gaseous Mo(NtBu)F2, name: (tert-butylimido)difluoromolybdenum | binary-encounter-Bethe (BEB) theory on G0W0 levels//ωB97X-D3(BJ) (remark: not checked against measurements) | maximum total EI cross section: 20.4 Å² | energy of the electron-impact ionisation cross-section maximum: 83 eV
Mo(CO)2* → Mo(CO)* + CO* on Mo(110) precovered with 11.6 C atoms/nm², periodic surface cell of 1.12 square nanometres | RPBE//rev-vdW-DF2 (remark: the surface itself rearranges; the layer rearranges into a lower form than its reference; the layer has a lower arrangement that the search missed; counts from the reactant's rearranged layer; the search may have missed a lower arrangement of the layer; may include a further rebuilding of the surface) | forward barrier Ea,fwd, referenced to the adsorbed reactant: 1.30 eV | reverse reaction barrier with respect to separately adsorbed products: 1.01 eV
isolated Ir adatom on Ti(0001) under 3% biaxial tensile strain | transition-state theory on r2SCAN+rVV10 with PBEsol's prefactor (remark: not checked against measurements; the program warned about an electronic state; the prefactor is assumed, and may be tenfold off) | kex per path, adatom ↔ surface atom (T = 25 °C): 0.00012 s⁻¹ | kex per path, adatom ↔ surface atom (T = 100 °C): 0.23 s⁻¹ | kex per path, adatom ↔ surface atom (T = 250 °C): 1200 s⁻¹
a-InGaZnO (In:Ga:Zn = 3:2:1), O atom (bonded to 1 In, 1 Ga and 2 Zn at 1.91 to 2.14 Å), quenched structure 3, no defects | r2SCAN with semicore states (remark: such values missed their lab check; a learned potential made the glass) | ¹⁷O QCC (C_Q): -1.68 MHz
a-InGaZnO (In:Ga:Zn = 1:3:2), O atom (bonded to 1 In and 2 Ga; 2.84 Å from the defect) at interstitial H (charge -1; as H on metal; nearest metals Ga at 1.8 Å, In at 1.9 Å, Ga at 3.1 Å, Ga at 3.3 Å and Ga at 3.3 Å) | r2SCAN (remark: not checked against measurements; a learned potential made the glass; usually not the lowest form at this charge; includes a lasting rearrangement of the glass; without the cell's charged background, about 0.2 eV higher per unit of positive charge; with the core hole its sign may differ) | initial-state contribution to the O 1s binding energy shift from the average over O atoms in the defect-free film: 0.35 eV | initial-state O 1s core-level binding energy shift relative to the same atom in the defect-free structure: -0.10 eV
O vacancy filled by one H in amorphous In-Ga-Mg oxide, In:Ga:Mg atomic ratio 1:1:1, site-averaged, Fermi level at the conduction band minimum (n-type limit), ½O2 and ½H2 references | HISS (remark: a learned potential made the glass; not checked against measurements) | defect formation energy, q = +1: 4.18 eV
diamond (carbon), C_i–S_C complex, charge +1, spin 1/2, about C1 symmetry, nucleus: C with 3 C at 1.43 to 1.53 Å and 1 S at 1.65 Å, 2.19 Å from the atom with the most spin | r2SCAN on HSE06 geometries (remark: in a test radical the isotropic part was over 25% off the all-electron value) | carbon-13 contact hyperfine coupling: 60.3 MHz | ¹³C anisotropic hyperfine parameter b (A∥ = a + 2b): 5.01 MHz
gas-phase dissociation Te(NEtMe)2⁺ → Te(NEtMe) + NEtMe⁺ (rearranged) | ωB97M-V//ωB97X-D3(BJ) (remark: not checked against measurements; the ion is at best metastable) | fragmentation energy at 0 K: -0.10 eV
theta-aluminium oxide, H_i–Hf_Al complex, charge -1, spin 1/2, on the Al site with 6 O at a mean 1.93 Å, about Cs symmetry, nucleus: O with 2 Al at 1.75 Å and 1 Hf at 2.16 Å, 2.16 Å from the atom with the most spin | HSE06 | ¹⁷O isotropic hyperfine coupling constant: -23.6 MHz | anisotropic ¹⁷O hyperfine coupling constant b (A∥ = a + 2b): -2.50 MHz | ¹⁷O quadrupolar coupling constant CQ: 3.54 MHz | EFG asymmetry parameter η: 0.11 | atomic spin population (Voronoi partitioning): 0.026 electrons | Ns↑ − Ns↓ in the atom's PAW sphere: 0.002 electrons
Cu in place of one Ti atom 3.8 Å below the Si/Ti-terminated Ti5Si3(0001) surface | r2SCAN+rVV10 on rescaled rev-vdW-DF2 geometries (remark: the same calculation in rev-vdW-DF2 missed its lab check on pure metals; the slab may have a lower magnetic state) | formation energy of substitutional Cu on the Ti site (referenced to the elemental solids): 1.57 eV
hydroxylated (111)-oriented slab of bixbyite Y2O3 with 3.1 bridged OH groups per nm², Cl atom (in Cl3Hf; bonded to Hf; accepting an H bond from O) of reacted HfCl4 (split into Cl3Hf (on O and Y) and Cl (on Y)), at a coverage of 0.52/nm² | r2SCAN ΔSCF on r2SCAN+rVV10 geometries (remark: its lab check passed, but had no case like this; other products may be lower) | Cl 2p3/2 binding energy (referenced to the vacuum level of the adsorbate-free surface, calibrated to one measured line): 202.21 eV
a-InGaZnO (In:Ga:Zn = 3:1:1), In atom (bonded to 5 O; 3.39 Å from the defect) at an O vacancy holding one H (charge +1; as H on metal; the missing O was bonded to 2 In and 2 Zn; nearest metals Zn at 1.7 Å, Zn at 1.8 Å, In at 2.5 Å, In at 2.7 Å and Zn at 3.6 Å) | LAK on r2SCAN geometries (remark: such values missed their lab check, which had only other elements; a learned potential made the glass) | nuclear quadrupole interaction constant C_Q(¹¹⁵In): -209 MHz
bixbyite indium sesquioxide, Zn_In–Zn_In complex, -1 charge state, spin-1/2, at In sites with 6 and 6 O neighbors at average distances of 2.18 and 2.19 Å respectively, near-C1 symmetry | HSE06 (remark: this charge is never the stable one) | total spin population on the In atoms: -0.02 electrons | total spin population on the O atoms: 1.01 electrons | total spin population on the Zn atoms: 0.01 electrons
4H-carborundum in P6_3mc, O_i–Si_C complex, h configuration on the C sublattice, M(q = -1) = 1 μ_B, M(q = -2) = 0 μ_B | HISS (remark: one charge is never the lowest (negative U); such values missed their lab check) | spectral width of the emission at T = 0 K (h⁺ capture, initial q = -2): 0.44 eV
monoclinic indium gallium zinc oxide in P2/m, Va_Ga–Hf_In complex, cation-ordered structure, In site coordinated by 6 O, average distance 2.19 Å, total magnetic moment 1 μB for q = +1 and 2 μB for q = 0, metastable configuration for q = +1 | HISS (remark: may be a broken-symmetry spin state; one charge is never the lowest (negative U); the carrier's state changes on the way, so the curve is extrapolated; the carrier changes its orbital on the way; such barriers missed their lab check, and real ones can be far lower) | Eb (Marcus), electron capture, q = +1: 0.69 eV
zincblende Si0.5Ge0.5 in F-43m, Va_Ge–P_Ge complex, ordered alloy, total magnetic moment 1 μB for q = 0 and 0 μB for q = -1 | r2SCAN (remark: the same atoms are lower as another defect; it has rearranged away from the named sites; a lower electronic state was found; such values missed their lab check) | Franck–Condon relaxation energy in charge state -1 after a vertical transition from charge state 0: 0.13 eV